Computed values

Q: What does r²SCAN give for a Mn2O8SnSr2(110) slab (C2/m, monoclinic) (10.4 Å thin film)?
A: The total magnetic moment per atom is 0.46 Bohr magnetons per atom.

Q: What does PBEsol+SOC give for a perovskite GdInO3(001) slab (8.3 Å thin film)?
A: The total magnetic moment per atom is 1.39 Bohr magnetons per atom.

Task: estimate the r2SCAN+rVV10 result for a Hf3Mn2Pd(110) slab (P4/mmm, tetragonal) (9.0 Å thin film) (remark: doubtful: the cells may differ in a second way, such as a distortion that only some of them made, so their differences needn't come from the stated change).
Answer: total magnetic moment per atom 0.84 Bohr magnetons per atom

Task: estimate the PBEsol result for a BaF4Mn(010) slab (Cmc21, orthorhombic) (7.5 Å thin film) (remark: not the ground state).
Answer: total magnetic moment per atom 0.83 Bohr magnetons per atom

Task: estimate the PBEsol result for a Co4Rh3(11-20) slab (R3m, rhombohedral) (5.2 Å thin film).
Answer: total magnetic moment per atom 1.30 Bohr magnetons per atom

Task: estimate the HSE12s result for CoAg7 (Fmmm).
Answer: total magnetic moment per atom 0.25 Bohr magnetons per atom

Q: What does r²SCAN give for a Pd2Ti3(101) slab (P4/mmm, tetragonal) (11.2 Å thin film) (remark: doubtful)?
A: The total magnetic moment per atom is 0.26 Bohr magnetons per atom.

Q: What does HSE06 give for a (101) film of FePt4Pd (about 11 Å thick, with Au for the outermost Pt)?
A: The total magnetic moment per atom is 0.81 Bohr magnetons per atom.

Q: What does HSE12s give for a Ni5PPt6(001) slab (Immm, orthorhombic) (5.7 Å thin film) (remark: doubtful: the run may have ended in a false, metastable or unconverged electronic or spin state)?
A: The total magnetic moment per atom is 0.70 Bohr magnetons per atom.

Task: estimate the PBEsol result for a Fe3MnNi3Pt(110) slab (P4mm, tetragonal) (3.7 Å thin film).
Answer: total magnetic moment per atom 1.90 Bohr magnetons per atom

Task: estimate the LDA result for Al2Co8Mn4SiSn (C2/m, monoclinic).
Answer: total magnetic moment per atom 1.13 Bohr magnetons per atom

Task: estimate the HISS result for a Na2NiO2Rb(100) slab (I4/mmm, tetragonal) (9.3 Å thin film).
Answer: total magnetic moment per atom 0.17 Bohr magnetons per atom

Q: What does PBEsol give for a Fe2NiPt(100) slab (I4/mmm, tetragonal) (3.6 Å thin film)?
A: The total magnetic moment per atom is 1.77 Bohr magnetons per atom.

Task: estimate the PBEsol result for Cl5Cs2MoO (I4mm, tetragonal).
Answer: total magnetic moment per atom 0.11 Bohr magnetons per atom

Task: estimate the BEEF-vdW result for Mn4RhCo3 (I4/mmm).
Answer: total magnetic moment per atom 2.04 Bohr magnetons per atom

Task: estimate the HSE06 result for a NiO5Ti2(001) slab (Cmcm, orthorhombic) (9.8 Å thin film).
Answer: total magnetic moment per atom 0.25 Bohr magnetons per atom